MgCdO2 (R-3m) (-1% biaxial strain in the (0001) plane) was studied in DFT-PBEsol, where its volume equals 11.1 Å³/atom.